Calculated properties

hydroxylated α-cristobalite SiO2(101) (single silanols, 4.9 OH/nm²), band of the bend of CH bonded to two C and Ru (mixed with the C-C stretch of CH bonded to two C and Ru; the highest in wavenumber of 5 such; 2 modes per cell) at the reacting site before the step O-Ru(C5H5)* + H2O + H2O → O-Ru(OH)* + CpH + H2O (earlier: RuCp2 binds at O-H and loses Cp as CpH), 1.6 nm² cell by rev-vdW-DF2 (remark: not checked against measurements) → integrated IR absorption intensity per cell, polarised along the surface normal 0.7 km/mol
MoF6 on an aminated monoclinic HfO2(001) slab with 3.8 bridging NH2 and 3.8 bridging OH per nm², coverage 0.95 per nm², intact by r2SCAN+rVV10 (remark: the surface is metastable, as it has a lower form; at best metastable, as a reacted form is lower in r2SCAN+rVV10) → shortest bond from adsorbate F to surface Hf 2.17 Å, shortest bond from adsorbate Mo to surface O 1.87 Å, shortest H-bond distance r(H···F), surface O-H donor 1.75 Å, largest change in Mo-F bond length on adsorption 0.261 Å
diffusion of the Cu self-interstitial along the coincidence interface of Al-terminated θ-CuAl2(001) with N-terminated WC-type TaN(0001), matched at 3:15 surface cells, rotated by 15°, TaN strained by 0.1% and -3.7% by r²SCAN (remark: this method missed its lab check; an idealized interface) → migration activation energy Ea,m parallel to [010] 1.26 eV, migration activation energy Ea,m parallel to [-100] 1.26 eV, lowest-direction migration energy relative to bulk 0.52 eV, migration barrier in the easiest direction minus the bulk's, plus the segregation energy -0.76 eV
theta-aluminum(III) oxide, defect pair of hydrogen in an interstitial position and hydrogen in an interstitial position, charge -1, spin 1/2, about C1 symmetry, nucleus: Al with 4 O at 1.76 to 1.83 Å and 1 H at 2.00 Å, 2.0 Å from the atom with the most spin by PBEsol on HSE06 geometries (remark: this charge is never the stable one) → quadrupole coupling constant CQ(²⁷Al) 5.66 MHz, ∫(ρ↑ − ρ↓) dV over the atom's Voronoi cell 0.035 electrons
Mo(110) surface with a 1/2 ML (2×1) oxygen overlayer in threefold sites, O atom (bonded to Mo, and to 3 Mo of the surface) of intact adsorbed MoOCl4, coverage 0.89 per nm² by RPBE ΔSCF on r2SCAN+rVV10 geometries (remark: not checked against measurements; partly dissociated, with a bond stretched by over 18%; at best metastable, as a reacted form is lower) → O 1s binding energy shift relative to O bonded to Mo in gas-phase MoOCl4 (work function of the adsorbate-free surface added) -3.29 eV
gas-phase dissociative electron attachment e⁻ + SePhCl → SePh + Cl⁻ by ωB97M-V//ωB97X-D3(BJ) (remark: not checked against measurements) → minimum energy thermochemically required for the reaction at 0 K -1.10 eV
Ru(0001) slab with an ordered (2×2) overlayer of O adatoms in threefold hcp positions (¼ monolayer), C atom (bonded to 3 H and C; one of 2 alike) of intact adsorbed Hf(MeCp)2Me(OMe), coverage 0.57 per nm² by RPBE ΔSCF on r2SCAN+rVV10 geometries (remark: not checked against measurements; at best metastable, as a reacted form is lower) → core-level C 1s binding-energy shift (relative to C bonded to 3 H and C in gaseous Hf(MeCp)2Me(OMe), after adding the adsorbate-free surface's work function) -0.95 eV
W (wolfram) (space group Im-3m, No. 229), ordered Hf-for-W substitution (1 per 16 W sites), neutral W15Hf cell of symmetry Pm-3m, in tension along [100], other stresses relaxed by r²SCAN → true stress σ at a tensile strain of 1% 4.18 GPa, true stress σ at a tensile strain of 2.5% 9.88 GPa, true stress σ at a tensile strain of 5% 17.7 GPa, true stress σ at a tensile strain of 7.5% 23.5 GPa, true stress σ at a tensile strain of 10% 27.6 GPa, true stress σ at a tensile strain of 12.5% 30.4 GPa
vacancy–substitutional complex V_Te–Co_Mo in a freestanding 2H-MoTe2 sheet by r2SCAN+rVV10 (remark: such values missed their lab check) → trap level Et − Ev (+1/+2) -0.47 eV, trap depth Ec − Et (+1/+2) 1.65 eV, ε(+2/+1) − E_vac -5.55 eV, trap level Et − Ev (0/+1) -0.06 eV, trap depth Ec − Et (0/+1) 1.23 eV, ε(+1/0) − E_vac -5.13 eV
wurtzite aluminium nitride, potassium incorporated on the aluminum sublattice, charge +1, spin 3/2, about C3v symmetry, nucleus: Al with 4 N at 1.86 to 1.91 Å, 1.91 Å from the atom with the most spin, mean of 3 alike by HSE06 (remark: a state with opposed spins is lower; the ground state is unsure) → quadrupole coupling constant CQ(²⁷Al) 6.92 MHz, EFG asymmetry parameter η 0.67, ∫(ρ↑ − ρ↓) dV over the atom's Voronoi cell 0.001 electrons, l = 0 projected spin population in the atom's PAW sphere -0.003 electrons, p-orbital spin population in the atom's PAW sphere -0.005 electrons, Nd↑ − Nd↓ in the atom's PAW sphere 0.004 electrons
amorphous indium gallium zinc oxide with an atomic ratio of In:Ga:Zn = 4:1:1, In atom (bonded to 5 O; 3.11 Å from the defect) at an O vacancy (charge 0; the missing O was bonded to 3 In; nearest metals In at 1.7 Å, In at 2.1 Å, In at 2.5 Å, In at 3.1 Å and In at 3.1 Å) by r²SCAN (remark: not checked against measurements; a learned potential made the glass; it may ionize in a larger cell; with the core hole its sign may differ) → initial-state In 1s core-level binding energy shift relative to the In average in the defect-free film 0.19 eV, defect-induced initial-state shift in the In 1s binding energy of the same atom 0.12 eV
diffusion of the interstitial F in bulk CsCl-type RuAl by PBEsol (remark: not checked against measurements) → migration energy 0.12 eV
non-crystalline Ga-Zn oxide of metal composition Ga:Zn = 2:1, Ga atom (bonded to 5 O; to 4 O without the defect; 2.50 Å from the defect) at interstitial H (charge +1; as a hydroxyl; nearest metals Ga at 2.3 Å, Zn at 2.4 Å, Ga at 2.5 Å, Ga at 2.5 Å and Zn at 2.6 Å) by LAK on r2SCAN geometries (remark: such values missed their lab check; a learned potential made the glass) → ⁷¹Ga NMR quadrupolar coupling parameter C_Q -15.5 MHz
Co(CH2N5)(OH)(H2O)4⁺ (aq), octahedral, singlet, ligand bound by 1 ring N; ligand, in any protonation state: 5-aminotetrazolate by ωB97M-V/SMD//B3LYP-D4 with 12 explicit outer waters → net IAO charge on the outer-sphere waters 0.27 e
single Ar atom inserted into amorphous WN, mean over cells, without zero-point energy by RPBE on rescaled r2SCAN geometries (remark: not checked against measurements; a most stable site has a host atom moved to another place, and a lower one may have been missed; leaves out a cell with no converged saddle; for H in metallic glasses such barriers are mostly above the measured ones; a learned potential made the glass) → Ea for diffusion 4.45 eV
ferroelectric Pca2_1 Hf0.5Zr0.5O2(001) film sandwiched between Mo(110) electrodes under short-circuit conditions, 8 cation planes thick, ordered alloy, bcc Mo strained to fit the film, abrupt single-domain model, polarization counted from cubic fluorite, with Nb in place of all the outermost cations and 1/2 O added for each outermost cation at its top interface by PBEsol on r2SCAN+rVV10 geometries (remark: not checked against measurements; such voltages were far off in lab checks, mostly with the wrong sign) → built-in voltage Vbi (top minus bottom electron barrier, D = 0) 0.38 V
4H-carborundum, defect pair of beryllium incorporated on the silicon sublattice and arsenic incorporated on the silicon sublattice, 4H polytype, charge 0, spin 1/2, on the hexagonal site of Si and the quasi-cubic site of Si, about C1 symmetry, nucleus: Si with 4 C at 1.86 to 1.90 Å, 1.86 Å from the atom with the most spin, the highest in isotropic coupling's size of 3 such by HSE06 (remark: the isotropic part lacks core polarization) → ²⁹Si A-tensor principal component of least magnitude 26.8 MHz, intermediate-magnitude principal value of the ²⁹Si hyperfine tensor 28.9 MHz, ²⁹Si principal hyperfine coupling constant of largest magnitude 30.7 MHz
first TS in HF2⁻-mediated Si-Si bond cleavage of the silicon cluster Si(OH)3-SiF3 in water, 3 further explicit waters, etchant at 1 mol/L, associative path; at this point: Si-F forms by ωB97M-V/SMD//B3LYP-D4 → Wiberg bond index of the Si–Si bond to the leaving group 0.80, net atomic charge of the silicon centre from intrinsic atomic orbitals 1.51 e, partial charge on the leaving silicon from intrinsic atomic orbital analysis 1.58 e, Si-F Wiberg bond order (forming bond) 0.16
CH3O on Rh(211) with 1.7 hfac nm⁻² preadsorbed, 1.78 nm² cell, hfac: hexafluoroacetylacetonate by RPBE//rev-vdW-DF2 (remark: the same calculation in rev-vdW-DF2 missed its lab check on clean surfaces; the layer has a lower arrangement that the search missed; the search may have missed a lower arrangement of the layer) → formation energy referenced to gas-phase CH4, H2O and H2 1.07 eV
amorphous AlOF model, ligand transfer F* + SiCl(CH3)3 → Cl* + SiF(CH3)3, which hands Cl to a top Al atom (originally bonded to 4 F and 2 O), 1.39 nm² cell by rev-vdW-DF2//r2SCAN+rVV10 (remark: r2SCAN+rVV10 missed its lab check on barriers; a more strongly bound state lies off this path; one site of one small amorphous model; the starting site has a lower form) → overall activation energy with desorption included, taken as the largest climb from any state to a later one 1.12 eV
transition state of the gas-phase reaction Mo(MeCp)(CO)(NO) + SiH3NHSiH3 → MoH(N(SiH3)2)(MeCp)(CO)(NO), singlet path; second reactant: a molecular model of an imide bridge; surface modeled: silicon nitride by ωB97X-D3(BJ) → d(H–N) of the breaking bond 1.51 Å, Mayer bond order for the H-N bond being cleaved 0.19, Mo···H separation in the nascent bond 1.72 Å, Mayer's bond order for the nascent molybdenum-hydrogen bond 0.54, Mo···N separation in the nascent bond 2.18 Å, Mayer's bond order for the nascent molybdenum-nitrogen bond 0.51
amorphous In-Zn oxide (In:Zn = 1:2), O atom (neighbours In at 2.05 Å (which has 4 O), In at 2.20 Å (6 O), In at 2.45 Å (6 O), In at 2.49 Å (6 O); 2.19 Å from the defect) at an O vacancy (charge +2; the missing O was bonded to 2 In and 2 Zn; nearest metals In at 2.2 Å, Zn at 2.2 Å, In at 2.3 Å, Zn at 2.8 Å and Zn at 3.4 Å), 1 eV broadening, energy scale calibrated to ZnO's measured peak by r2SCAN with half a core hole (remark: such values missed their lab check; a learned potential made the glass) → X-ray absorption onset E_onset at the O K edge (0.25 Mb criterion) 530.29 eV, O K-edge XAS centroid (528–548 eV) 537.81 eV, position of the 1st of 2 absorption peaks at the O K edge 533.0 eV, energy of the 2nd of 2 maxima in the oxygen K-edge X-ray absorption spectrum 538.1 eV
Ge(110), with one H on each top Ge atom, etch step (*Ge)(*GeH)GeCl2 + HCl(g) → (*Ge)GeCl3 + *GeH2 (HCl breaking the Ge-Ge chain bond; once the site has reacted with 1 HCl), 1.36 nm² cell by rev-vdW-DF2//r2SCAN+rVV10 (remark: r2SCAN+rVV10 missed its lab check on barriers; a higher saddle may lie on the way; other bonds change too; the saddle covers only a later part of the step; the saddle covers only part of the step) → reverse barrier 0.98 eV
amorphous indium gallium zinc oxide with an atomic ratio of In:Ga:Zn = 3:2:1, O atom (neighbours Ga at 1.82 Å (which has 4 O), In at 2.13 Å (6 O), In at 2.19 Å (6 O); 3.36 Å from the defect) at an O vacancy (charge +2; the missing O was bonded to 1 In and 2 Ga; nearest metals In at 2.3 Å, Ga at 2.3 Å, Ga at 2.4 Å, In at 2.9 Å and In at 3.4 Å) by LAK ΔSCF on r2SCAN geometries (remark: not checked against measurements; a learned potential made the glass; includes a lasting rearrangement of the glass; without the cell's charged background, about 0.2 eV higher per unit of positive charge) → O 1s core-level shift (CLS) from the mean O binding energy in the pristine film -0.10 eV